1. amorphous GeSe2, one Kr atom, at one cell's lowest site, centred 3.34 Å from the nearest atom of the undisturbed glass, closest contact Kr to Se 3.67 Å, at rest: r2SCAN+rVV10 (remark: a learned potential made the glass) Kr Bader charge -0.03 e, maximum displacement d_max of any glass atom 0.34 Å, distortion energy of the glass matrix 0.05 eV